{"formula": "Hg₃PbS₂Te₂", "sg": "Amm2", "xc": "DFT-PBEsol", "wavenumber of the lowest-lying optical phonon at the Brillouin zone centre (negative if imaginary) [cm-1]": 11.49}
{"formula": "Au₂PRbS₄", "sg": "I222", "xc": "HISS+SOC", "electron effective mass m* [mₑ]": 0.54}
{"formula": "TiCu4Al", "sg": "Cmmm", "xc": "hybrid DFT (HSE06)", "formation energy [eV atom⁻¹]": -0.2}
{"formula": "TiTa3", "sg": "P4/mmm", "xc": "hybrid DFT (HSE06)", "calculated E_gap [eV]": 0.0}
{"formula": "Cu₄Te₄Ti", "sg": "I4̄2m", "case": "at 2 GPa", "xc": "hybrid DFT (HSE06)", "calculated min. direct gap [eV]": 1.847}
{"formula": "Mo₂Te₈TiW", "sg": "Pmm2", "case": "at 1 GPa", "xc": "hybrid DFT (HSE06)", "calculated E_gap [eV]": 0.0}
{"formula": "ScZn₂", "sg": "P6/mmm", "case": "under biaxial strain of -3% in the (0001) plane, other dimensions fixed", "xc": "DFT (r2SCAN)", "average nearest-neighbour interatomic distance [angstrom]": 2.572, "distance from zinc to the closest atom in its first coordination shell [angstrom]": 2.412, "longest center-to-vertex distance in the Zn coordination polyhedron [angstrom]": 2.412}
{"formula": "CsFRb₂Te", "sg": "P4/mmm", "xc": "DFT (r2SCAN)", "remark": "without LO-TO splitting", "highest phonon wavenumber at q = 0 (without LO–TO splitting) [cm-1]": 206}
{"formula": "Zr3Hf3Ge2Si", "sg": "P-62m", "xc": "DFT-PBEsol", "density of states within about 0.4 eV of the Fermi energy [states/eV per atom]": 0.637, "Voigt–Reuss–Hill shear modulus [GPa]": 82.35, "Young's modulus E in the Hill approximation [GPa]": 206.1, "stiffness matrix element C11 [GPa]": 252.0, "stiffness matrix element C12 [GPa]": 81.07, "stiffness matrix element C13 [GPa]": 95.86}
{"formula": "Ca₄Cu", "sg": "Pm3̄m", "xc": "DFT (r2SCAN)", "ρ_calc [g/cm3]": 2.004, "average nearest-neighbour interatomic distance [angstrom]": 3.088, "cell parameter a [angstrom]": 5.703, "avg. NN distance at the Cu site (6 neighbors) [angstrom]": 2.851}
{"formula": "Cu₃Y₂Zn", "sg": "Cm", "xc": "DFT (r2SCAN)", "density of states within about 0.2 eV of the Fermi energy [states/eV per atom]": 0.627, "isotropically averaged Drude plasma energy [eV]": 3.958, "ρ × λ (directional average) [10⁻¹⁶ Ω m²]": 14.34}
{"formula": "SeSiTh", "sg": "I4/mmm", "case": "+3% [110]/[001] shear strain", "xc": "r2SCAN-L", "calculated E_gap [eV]": 0.0}
{"formula": "L10 PtV", "case": "under biaxial strain of +4.5% in the (100) plane, other dimensions fixed", "xc": "vdW-DF2", "density of states within about 0.2 eV of the Fermi energy [states/eV per atom]": 1.113, "average Fermi velocity [10⁵ m/s]": 3.316, "E(ε) − E(0) [meV per atom]": 80.58, "half-trace of the in-plane stress tensor (compression negative) [GPa]": 16.60}
{"formula": "GaSn", "sg": "P6̄m2", "xc": "DFT (r2SCAN)", "ρ_calc [g/cm3]": 6.753, "average nearest-neighbour interatomic distance [angstrom]": 3.189, "cell parameter a [angstrom]": 3.210, "lattice parameter c [angstrom]": 5.191, "avg. NN distance at the Ga site (12 neighbors) [angstrom]": 3.200}
{"formula": "Bi₃S₄Se₂Y", "sg": "Pm", "xc": "rVV10", "orientationally averaged effective hole mass (harmonic average) [mₑ]": 0.421, "Voigt–Reuss–Hill shear modulus [GPa]": 19.72, "Young's modulus E in the Hill approximation [GPa]": 50.08, "highest Γ-point phonon frequency of the simulation cell [cm-1]": 248.9, "mixing energy relative to Bi₂S₂Se and Y₂S₂Se in the R3̄m structure [meV per atom]": 4.660, "VRH Poisson's ratio": 0.270}
{"formula": "L12 Fe₃Pt", "case": "under biaxial strain of +3% in the (111) plane, other dimensions fixed", "xc": "DFT (r2SCAN)", "average nearest-neighbour interatomic distance [angstrom]": 2.675, "distance from iron to the closest atom in its first coordination shell [angstrom]": 2.675, "longest center-to-vertex distance in the Fe coordination polyhedron [angstrom]": 2.727}